When TiF4 adsorbed on an aluminum-terminated γ-TiAl(110) slab is calculated with detailed balance with unit sticking on RPBE//rev-vdW-DF2 (remark: the same calculation in rev-vdW-DF2 missed its lab check on binding energies), the log10 of the desorption rate constant in s⁻¹ (200 °C) is 2.5, the log10 of the desorption rate constant in s⁻¹ (300 °C) is 5.1 and the log10 of the desorption rate constant in s⁻¹ (400 °C) is 6.9.
We ran detailed balance with unit sticking on r2SCAN+rVV10//rev-vdW-DF2 on PhEt adsorbed on Mo(321) (PhEt: ethylbenzene) (remark: the same calculation in rev-vdW-DF2 missed its lab check on binding energies) and found that its log10 of the desorption rate constant in s⁻¹ (200 °C) is -14.1, its log10 of the desorption rate constant in s⁻¹ (300 °C) is -8.4 and its log10 of the desorption rate constant in s⁻¹ (400 °C) is -4.5.
We ran detailed balance with unit sticking on optB88-vdW//rev-vdW-DF2 on SiHI3 adsorbed on Ni-terminated δ-Ni2Si(100) (axes b < a < c) (remark: the same calculation in rev-vdW-DF2 missed its lab check on binding energies; some starts fell apart, so it may be short-lived) and found that its log10 of the desorption rate constant in s⁻¹ (200 °C) is -7.2, its log10 of the desorption rate constant in s⁻¹ (300 °C) is -3.0 and its log10 of the desorption rate constant in s⁻¹ (400 °C) is -0.1.
When adsorbed CH3NH2 on Al/Sc-terminated Al3Sc(111) is calculated with detailed balance with unit sticking on rev-vdW-DF2 (remark: this method missed its lab check on binding energies), the log10 of the desorption rate constant in s⁻¹ (200 °C) is 4.7, the log10 of the desorption rate constant in s⁻¹ (300 °C) is 6.6 and the log10 of the desorption rate constant in s⁻¹ (400 °C) is 8.0.
We ran detailed balance with unit sticking on RPBE//rev-vdW-DF2 on AlH(CH3)2 adsorbed on Al/Rh-terminated RhAl(110) (remark: the same calculation in rev-vdW-DF2 missed its lab check on binding energies; a bond is so stretched that an adsorbate may be little more than its pieces) and found that its log10 of the desorption rate constant in s⁻¹ (200 °C) is -0.5, its log10 of the desorption rate constant in s⁻¹ (300 °C) is 2.5 and its log10 of the desorption rate constant in s⁻¹ (400 °C) is 4.6.
We ran detailed balance with unit sticking on optB88-vdW//rev-vdW-DF2 on cyclo[CH(SiI3)CHCHCHCH] adsorbed on Si-terminated TiSi(210) (axes b < c < a) (remark: the same calculation in rev-vdW-DF2 missed its lab check on binding energies) and found that its log10 of the desorption rate constant in s⁻¹ (200 °C) is -5.1, its log10 of the desorption rate constant in s⁻¹ (300 °C) is -1.1 and its log10 of the desorption rate constant in s⁻¹ (400 °C) is 1.7.
When SiH3N(C(CH3)(NCH(CH3)2))(CH(CH3)2) adsorbed on Co/Si-terminated CoSi(100) is calculated with detailed balance with unit sticking on optB88-vdW//rev-vdW-DF2 (remark: the same calculation in rev-vdW-DF2 missed its lab check on binding energies; some starts fell apart, so it may be short-lived), the log10 of the desorption rate constant in s⁻¹ (200 °C) is -6.0, the log10 of the desorption rate constant in s⁻¹ (300 °C) is -1.5 and the log10 of the desorption rate constant in s⁻¹ (400 °C) is 1.7.
When Al(EtCp) adsorbed on Al/Co-terminated CoAl(110) is calculated with detailed balance with unit sticking on rev-vdW-DF2 (remark: this method missed its lab check on binding energies), the log10 of the desorption rate constant in s⁻¹ (200 °C) is -15.4, the log10 of the desorption rate constant in s⁻¹ (300 °C) is -9.6 and the log10 of the desorption rate constant in s⁻¹ (400 °C) is -5.6.
We ran detailed balance with unit sticking on rev-vdW-DF2 on CH2NH on Si-terminated tetragonal WSi2(112) (remark: this method missed its lab check on binding energies) and found that its log10 of the desorption rate constant in s⁻¹ (200 °C) is -1.2, its log10 of the desorption rate constant in s⁻¹ (300 °C) is 2.0 and its log10 of the desorption rate constant in s⁻¹ (400 °C) is 4.3.
We ran detailed balance with unit sticking on RPBE//rev-vdW-DF2 on Cl adatom on Al-terminated RuAl(100) (remark: the same calculation in rev-vdW-DF2 missed its lab check on binding energies) and found that its log10 of the desorption rate constant in s⁻¹ (200 °C) is -27.4, its log10 of the desorption rate constant in s⁻¹ (300 °C) is -20.2 and its log10 of the desorption rate constant in s⁻¹ (400 °C) is -15.2.
When adsorbed NO on Al/Ir-terminated IrAl(110) is calculated with detailed balance with unit sticking on optB88-vdW//rev-vdW-DF2 (remark: the same calculation in rev-vdW-DF2 missed its lab check on binding energies), the log10 of the desorption rate constant in s⁻¹ (200 °C) is -3.4, the log10 of the desorption rate constant in s⁻¹ (300 °C) is 0.0 and the log10 of the desorption rate constant in s⁻¹ (400 °C) is 2.3.
When HN(CH3)2 adsorbed on Ru(0001) is calculated with detailed balance with unit sticking on optB88-vdW//rev-vdW-DF2 (remark: the same calculation in rev-vdW-DF2 missed its lab check on binding energies), the log10 of the desorption rate constant in s⁻¹ (200 °C) is 2.5, the log10 of the desorption rate constant in s⁻¹ (300 °C) is 5.0 and the log10 of the desorption rate constant in s⁻¹ (400 °C) is 6.7.
When HN(CH3)2(ads) on the mixed Mo–Si termination of tetragonal MoSi2(110) is calculated with detailed balance with unit sticking on RPBE//rev-vdW-DF2 (remark: the same calculation in rev-vdW-DF2 missed its lab check on binding energies), the log10 of the desorption rate constant in s⁻¹ (200 °C) is 12.8, the log10 of the desorption rate constant in s⁻¹ (300 °C) is 13.5 and the log10 of the desorption rate constant in s⁻¹ (400 °C) is 13.9.
When SiH3Cl/C49-TiSi2(021) (Si-terminated, a < c < b) is calculated with detailed balance with unit sticking on optB88-vdW//rev-vdW-DF2 (remark: the same calculation in rev-vdW-DF2 missed its lab check on binding energies), the log10 of the desorption rate constant in s⁻¹ (200 °C) is 12.2, the log10 of the desorption rate constant in s⁻¹ (300 °C) is 12.8 and the log10 of the desorption rate constant in s⁻¹ (400 °C) is 13.2.
We ran detailed balance with unit sticking on r2SCAN+rVV10//rev-vdW-DF2 on Al(C2H5)Cl2 adsorbed on Al-terminated θ-CuAl2(001) (remark: the same calculation in rev-vdW-DF2 missed its lab check on binding energies) and found that its log10 of the desorption rate constant in s⁻¹ (200 °C) is -1.1, its log10 of the desorption rate constant in s⁻¹ (300 °C) is 2.1 and its log10 of the desorption rate constant in s⁻¹ (400 °C) is 4.3.
When adsorbed SiH3I on Si/Ti-terminated Ti5Si3(0001) is calculated with detailed balance with unit sticking on rev-vdW-DF2 (remark: this method missed its lab check on binding energies; the program warned about an electronic state; an adsorbate has partly split), the log10 of the desorption rate constant in s⁻¹ (200 °C) is -13.3, the log10 of the desorption rate constant in s⁻¹ (300 °C) is -8.1 and the log10 of the desorption rate constant in s⁻¹ (400 °C) is -4.4.